We ran DFT-r2SCAN on Sc4Ni2CuAg (R-3m) and found that its magnitude of e²qQ/h at the Cu site is 3.80 MHz, its highest zero-field quadrupole resonance frequency of the Cu nuclei is 1.90 MHz, its silver electric field gradient (Vzz) is -1.55 ×10²¹ V/m² and its Ag quadrupolar asymmetry parameter ηQ is 0.00.
We ran r2SCAN+rVV10 on BaCl6NaSc (P-31c) and found that its magnitude of e²qQ/h at the Ba site is 1.11 MHz, its highest zero-field quadrupole resonance frequency of the Ba nuclei is 0.555 MHz, its scandium electric field gradient (Vzz) is -0.21 ×10²¹ V/m², its Sc quadrupolar asymmetry parameter ηQ is 0.00, its magnitude of e²qQ/h at the Sc site is 1.11 MHz and its highest zero-field quadrupole resonance frequency of the Sc nuclei is 0.237 MHz.
We ran DFT-r2SCAN on BaInZn (P63/mmc) and found that its magnitude of e²qQ/h at the In site is 267 MHz and its highest zero-field quadrupole resonance frequency of the In nuclei is 44.6 MHz.
We ran DFT-r2SCAN on Au5InSb (P4/mmm) and found that its magnitude of e²qQ/h at the Sb site is 118 MHz and its highest zero-field quadrupole resonance frequency of the Sb nuclei is 35.3 MHz.
We ran DFT-r2SCAN on CoGeHf (Pnma) and found that its magnitude of e²qQ/h at the Co site is 38.8 MHz, its highest zero-field quadrupole resonance frequency of the Co nuclei is 7.47 MHz, its germanium electric field gradient (Vzz) is -3.64 ×10²¹ V/m², its Ge quadrupolar asymmetry parameter ηQ is 0.82, its magnitude of e²qQ/h at the Ge site is 17.2 MHz and its highest zero-field quadrupole resonance frequency of the Ge nuclei is 2.71 MHz.
We ran DFT-r2SCAN on CaGe2NbO7 (C2) and found that its magnitude of e²qQ/h at the Ge site is 28.7 MHz, its highest zero-field quadrupole resonance frequency of the Ge nuclei is 4.49 MHz, its niobium electric field gradient (Vzz) is 5.45 ×10²¹ V/m², its Nb quadrupolar asymmetry parameter ηQ is 0.01, its magnitude of e²qQ/h at the Nb site is 42.1 MHz and its highest zero-field quadrupole resonance frequency of the Nb nuclei is 7.02 MHz.
When sodalite-type Al6O12SeSr4 is calculated with DFT-r2SCAN, the magnitude of e²qQ/h at the Al site is 4.28 MHz, the highest zero-field quadrupole resonance frequency of the Al nuclei is 1.28 MHz, the oxygen electric field gradient (Vzz) is 2.28 ×10²¹ V/m², the O quadrupolar asymmetry parameter ηQ is 0.65, the magnitude of e²qQ/h at the O site is 1.41 MHz and the highest zero-field quadrupole resonance frequency of the O nuclei is 0.397 MHz.
When F6GeIn2 (P-3m1) is calculated with DFT-r2SCAN, the magnitude of e²qQ/h at the Ge site is 3.56 MHz, the highest zero-field quadrupole resonance frequency of the Ge nuclei is 0.594 MHz, the fluorine electric field gradient (Vzz) is 12.9 ×10²¹ V/m² and the F quadrupolar asymmetry parameter ηQ is 0.14.
When SSeY (P21/c) is calculated with DFT-r2SCAN, the magnitude of e²qQ/h at the S site is 6.28 MHz and the highest zero-field quadrupole resonance frequency of the S nuclei is 3.19 MHz.
We ran r2SCAN+rVV10 on C22H26N4O2S2 (P-1) and found that its magnitude of e²qQ/h at the S site is 34.3 MHz and its highest zero-field quadrupole resonance frequency of the S nuclei is 18.7 MHz.
When CaCl6RbSc (P-31c) is calculated with r2SCAN+rVV10, the magnitude of e²qQ/h at the Ca site is 0.744 MHz, the highest zero-field quadrupole resonance frequency of the Ca nuclei is 0.159 MHz, the scandium electric field gradient (Vzz) is -0.27 ×10²¹ V/m², the Sc quadrupolar asymmetry parameter ηQ is 0.00, the magnitude of e²qQ/h at the Sc site is 1.45 MHz and the highest zero-field quadrupole resonance frequency of the Sc nuclei is 0.310 MHz.
When Tl3BiSc2S6 (C2/m) is calculated with DFT-r2SCAN, the magnitude of e²qQ/h at the Sc site is 2.56 MHz and the highest zero-field quadrupole resonance frequency of the Sc nuclei is 0.541 MHz.
When NiScPa2S5 (Cmc21) is calculated with DFT-r2SCAN, the magnitude of e²qQ/h at the Sc site is 4.43 MHz and the highest zero-field quadrupole resonance frequency of the Sc nuclei is 0.900 MHz.
We ran r2SCAN+rVV10 on InSb2Se6Tl3 (C2/m) and found that its magnitude of e²qQ/h at the Sb site is 4.01 MHz and its highest zero-field quadrupole resonance frequency of the Sb nuclei is 1.14 MHz.
When BiLaRh (P-62m) is calculated with DFT-r2SCAN, the magnitude of e²qQ/h at the Bi site is 267 MHz and the highest zero-field quadrupole resonance frequency of the Bi nuclei is 44.1 MHz.
When Mg4In4Ga (I4/mmm) is calculated with DFT-r2SCAN, the magnitude of e²qQ/h at the In site is 79.6 MHz, the highest zero-field quadrupole resonance frequency of the In nuclei is 13.3 MHz, the gallium electric field gradient (Vzz) is -4.73 ×10²¹ V/m², the Ga quadrupolar asymmetry parameter ηQ is 0.00, the magnitude of e²qQ/h at the Ga site is 19.6 MHz and the highest zero-field quadrupole resonance frequency of the Ga nuclei is 9.78 MHz.